First-principles data

manganese tetraboride, (010)-oriented film, about 11 Å thick, with C for the outermost B
functional: DFT-HSE06
remark: doubtful
work function φ: 5.7 eV